DFT results

reaction Ru(cymene)(tmm)* → Ru(cyclo[C(C(CH3)2)CHCHC(CH3)CHCH])(tmm)* + H* on Ru(0001) precovered with 5.0 O per nm², 1.59 nm² cell, cymene: p-cymene, tmm: trimethylenemethane; optB88-vdW//rev-vdW-DF2 (remark: the same calculation in rev-vdW-DF2 missed its lab check on clean surfaces' barriers; any barrier to entering the layer is left out); apparent activation energy relative to the gas-phase reactant -0.86 eV
sphalerite-type ZnS(110) with one H2S for each top-layer Zn, one third of them dissociated into SH and H, C atom (in C2H6S; bonded to 2 H, C and S) of reacted EtSH (bonded to the surface, from which H2S came loose), coverage 0.82 per nm²; r2SCAN on r2SCAN+rVV10 geometries (remark: the surface is metastable, as it has a lower form; other products may be lower); ground-state QTAIM charge of C -0.03 e; final-state partial charge on C from Bader analysis, including the charge of the core hole -1.07 e; Bader electron gain ΔN of the adsorbate in response to core ionization (overestimates the transferred charge) 0.20